{"compound": "C₁₃H₁₂ClN₃O₃", "space_group": "Cc", "method": "r²SCAN with spin–orbit coupling", "energy separation of the spin-split valence bands [meV]": 0.00, "spin splitting of the conduction band [meV]": 0.00}
{"compound": "BeZnSn₂As₄", "space_group": "I-42m", "method": "r²SCAN with spin–orbit coupling", "energy separation of the spin-split valence bands [meV]": 0.00, "coefficient α of the SOC-induced valence-band spin splitting [eV Å]": 0.14, "spin splitting of the conduction band [meV]": 2, "linear spin-splitting coefficient of the conduction band [eV Å]": 0.25}
{"compound": "C₂₆H₂₄N₆O₈", "space_group": "P-1", "method": "r²SCAN with spin–orbit coupling", "energy separation of the spin-split valence bands [meV]": 0.00, "coefficient α of the SOC-induced valence-band spin splitting [eV Å]": 0.00, "spin splitting of the conduction band [meV]": 0.00, "linear spin-splitting coefficient of the conduction band [eV Å]": 0.00}
{"compound": "CsTl₂AcCl₆", "space_group": "R3", "method": "r²SCAN with spin–orbit coupling", "energy separation of the spin-split valence bands [meV]": 1, "coefficient α of the SOC-induced valence-band spin splitting [eV Å]": 0.06, "spin splitting of the conduction band [meV]": 180, "linear spin-splitting coefficient of the conduction band [eV Å]": 0.78}
{"compound": "KV₂AsO₈", "space_group": "C2/m", "method": "r²SCAN with spin–orbit coupling", "energy separation of the spin-split valence bands [meV]": 0.00, "coefficient α of the SOC-induced valence-band spin splitting [eV Å]": 0.00, "spin splitting of the conduction band [meV]": 0.00, "linear spin-splitting coefficient of the conduction band [eV Å]": 0.00}
{"compound": "SnSbAsSe", "space_group": "R3m", "method": "r²SCAN with spin–orbit coupling", "energy separation of the spin-split valence bands [meV]": 20, "coefficient α of the SOC-induced valence-band spin splitting [eV Å]": 0.19, "spin splitting of the conduction band [meV]": 61}
{"compound": "SrLaPS", "space_group": "R3m", "method": "r²SCAN with spin–orbit coupling", "energy separation of the spin-split valence bands [meV]": 0.00, "spin splitting of the conduction band [meV]": 0.00, "linear spin-splitting coefficient of the conduction band [eV Å]": 0.09}
{"compound": "Ca₂TaN₃", "space_group": "Cmce", "method": "r²SCAN with spin–orbit coupling", "energy separation of the spin-split valence bands [meV]": 0.00, "coefficient α of the SOC-induced valence-band spin splitting [eV Å]": 0.00, "spin splitting of the conduction band [meV]": 0.00, "linear spin-splitting coefficient of the conduction band [eV Å]": 0.00}
{"compound": "LiZrPdTl", "space_group": "F-43m", "method": "r²SCAN with spin–orbit coupling", "energy separation of the spin-split valence bands [meV]": 12, "spin splitting of the conduction band [meV]": 21, "linear spin-splitting coefficient of the conduction band [eV Å]": 0.38}
{"compound": "MgGa₂Se₄", "space_group": "I-42m", "method": "r²SCAN with spin–orbit coupling", "energy separation of the spin-split valence bands [meV]": 0.00, "coefficient α of the SOC-induced valence-band spin splitting [eV Å]": 0.07, "spin splitting of the conduction band [meV]": 0.00, "linear spin-splitting coefficient of the conduction band [eV Å]": 0.10}
{"compound": "CsSc(CO₃)₂", "space_group": "C2/c", "method": "r²SCAN with spin–orbit coupling", "energy separation of the spin-split valence bands [meV]": 0.00, "coefficient α of the SOC-induced valence-band spin splitting [eV Å]": 0.00, "spin splitting of the conduction band [meV]": 0.00, "linear spin-splitting coefficient of the conduction band [eV Å]": 0.00}
{"compound": "C3H9Cl4SSb", "space_group": "C2/c", "method": "r²SCAN with spin–orbit coupling", "energy separation of the spin-split valence bands [meV]": 0.00, "coefficient α of the SOC-induced valence-band spin splitting [eV Å]": 0.00, "spin splitting of the conduction band [meV]": 0.00, "linear spin-splitting coefficient of the conduction band [eV Å]": 0.00}
{"compound": "Na₆OSe₂", "space_group": "P-3m1", "method": "r²SCAN with spin–orbit coupling", "energy separation of the spin-split valence bands [meV]": 0.00, "coefficient α of the SOC-induced valence-band spin splitting [eV Å]": 0.00, "spin splitting of the conduction band [meV]": 0.00, "linear spin-splitting coefficient of the conduction band [eV Å]": 0.00}
{"compound": "Na₃Sn₂ClF₆", "space_group": "R-3c", "method": "r²SCAN with spin–orbit coupling", "energy separation of the spin-split valence bands [meV]": 0.00, "coefficient α of the SOC-induced valence-band spin splitting [eV Å]": 0.00, "spin splitting of the conduction band [meV]": 0.00, "linear spin-splitting coefficient of the conduction band [eV Å]": 0.00}
{"compound": "La3ONSe2", "space_group": "C2/m", "method": "r²SCAN with spin–orbit coupling", "energy separation of the spin-split valence bands [meV]": 0.00, "coefficient α of the SOC-induced valence-band spin splitting [eV Å]": 0.00, "spin splitting of the conduction band [meV]": 0.00, "linear spin-splitting coefficient of the conduction band [eV Å]": 0.00}
{"compound": "(NO)(SO₃Cl)", "space_group": "P2₁/c", "method": "r²SCAN with spin–orbit coupling", "energy separation of the spin-split valence bands [meV]": 0.00, "coefficient α of the SOC-induced valence-band spin splitting [eV Å]": 0.00, "spin splitting of the conduction band [meV]": 0.00, "linear spin-splitting coefficient of the conduction band [eV Å]": 0.00}
{"compound": "tetragonal double perovskite Sr₂ZnWO₆", "method": "r²SCAN with spin–orbit coupling", "energy separation of the spin-split valence bands [meV]": 0.00, "coefficient α of the SOC-induced valence-band spin splitting [eV Å]": 0.00, "spin splitting of the conduction band [meV]": 0.00, "linear spin-splitting coefficient of the conduction band [eV Å]": 0.00}
{"compound": "Ba₂SnOF₆", "space_group": "Cc", "method": "r²SCAN with spin–orbit coupling", "energy separation of the spin-split valence bands [meV]": 0.00, "spin splitting of the conduction band [meV]": 0.00}
{"compound": "C20H13ClO3", "space_group": "P-1", "method": "r²SCAN with spin–orbit coupling", "energy separation of the spin-split valence bands [meV]": 0.00, "coefficient α of the SOC-induced valence-band spin splitting [eV Å]": 0.00, "spin splitting of the conduction band [meV]": 0.00, "linear spin-splitting coefficient of the conduction band [eV Å]": 0.00}
{"compound": "Ca(BF₄)₂", "space_group": "C2/c", "method": "r²SCAN with spin–orbit coupling", "energy separation of the spin-split valence bands [meV]": 0.00, "coefficient α of the SOC-induced valence-band spin splitting [eV Å]": 0.00, "spin splitting of the conduction band [meV]": 0.00, "linear spin-splitting coefficient of the conduction band [eV Å]": 0.00}
{"compound": "FrSr₂IO₆", "space_group": "R3", "method": "r²SCAN with spin–orbit coupling", "energy separation of the spin-split valence bands [meV]": 31, "spin splitting of the conduction band [meV]": 3, "linear spin-splitting coefficient of the conduction band [eV Å]": 0.16}
{"compound": "Cs2SnO2", "space_group": "P212121", "method": "r²SCAN with spin–orbit coupling", "energy separation of the spin-split valence bands [meV]": 0.00, "coefficient α of the SOC-induced valence-band spin splitting [eV Å]": 0.06, "spin splitting of the conduction band [meV]": 58, "linear spin-splitting coefficient of the conduction band [eV Å]": 0.44}
{"compound": "AcSb₅O₁₂", "space_group": "R-3m", "method": "r²SCAN with spin–orbit coupling", "energy separation of the spin-split valence bands [meV]": 0.00, "coefficient α of the SOC-induced valence-band spin splitting [eV Å]": 0.00, "spin splitting of the conduction band [meV]": 0.00, "linear spin-splitting coefficient of the conduction band [eV Å]": 0.00}
{"compound": "CsPb₃Cl₇", "space_group": "C2/m", "method": "r²SCAN with spin–orbit coupling", "energy separation of the spin-split valence bands [meV]": 0.00, "coefficient α of the SOC-induced valence-band spin splitting [eV Å]": 0.00, "spin splitting of the conduction band [meV]": 0.00, "linear spin-splitting coefficient of the conduction band [eV Å]": 0.00}
{"compound": "C₁₁H₁₅NO₅", "space_group": "P-1", "method": "r²SCAN with spin–orbit coupling", "energy separation of the spin-split valence bands [meV]": 0.00, "coefficient α of the SOC-induced valence-band spin splitting [eV Å]": 0.00, "spin splitting of the conduction band [meV]": 0.00, "linear spin-splitting coefficient of the conduction band [eV Å]": 0.00}
{"compound": "SbTeAt", "space_group": "C2/m", "method": "r²SCAN with spin–orbit coupling", "energy separation of the spin-split valence bands [meV]": 0.00, "coefficient α of the SOC-induced valence-band spin splitting [eV Å]": 0.00, "spin splitting of the conduction band [meV]": 0.00, "linear spin-splitting coefficient of the conduction band [eV Å]": 0.00}
{"compound": "ordered Ba₀.₈Sr₀.₂Te", "space_group": "I4/mmm", "method": "r²SCAN with spin–orbit coupling", "energy separation of the spin-split valence bands [meV]": 0.00, "coefficient α of the SOC-induced valence-band spin splitting [eV Å]": 0.00, "spin splitting of the conduction band [meV]": 0.00, "linear spin-splitting coefficient of the conduction band [eV Å]": 0.00}
{"compound": "Y₃Ga₅SnO₁₄", "space_group": "P321", "method": "r²SCAN with spin–orbit coupling", "energy separation of the spin-split valence bands [meV]": 16, "spin splitting of the conduction band [meV]": 0.00}
{"compound": "Cs3TlCe2Se6", "space_group": "C2/m", "method": "r²SCAN with spin–orbit coupling", "energy separation of the spin-split valence bands [meV]": 0.00, "coefficient α of the SOC-induced valence-band spin splitting [eV Å]": 0.00, "spin splitting of the conduction band [meV]": 0.00, "linear spin-splitting coefficient of the conduction band [eV Å]": 0.00}
{"compound": "NaCuZrCl6", "space_group": "P-31c", "method": "r²SCAN with spin–orbit coupling", "energy separation of the spin-split valence bands [meV]": 0.00, "coefficient α of the SOC-induced valence-band spin splitting [eV Å]": 0.00, "spin splitting of the conduction band [meV]": 0.00, "linear spin-splitting coefficient of the conduction band [eV Å]": 0.00}
{"compound": "Fr₂PBr₅", "space_group": "I4mm", "method": "r²SCAN with spin–orbit coupling", "energy separation of the spin-split valence bands [meV]": 0.00, "spin splitting of the conduction band [meV]": 0.00}
{"compound": "RbBeBr₃", "space_group": "C2/m", "method": "r²SCAN with spin–orbit coupling", "energy separation of the spin-split valence bands [meV]": 0.00, "coefficient α of the SOC-induced valence-band spin splitting [eV Å]": 0.00, "spin splitting of the conduction band [meV]": 0.00, "linear spin-splitting coefficient of the conduction band [eV Å]": 0.00}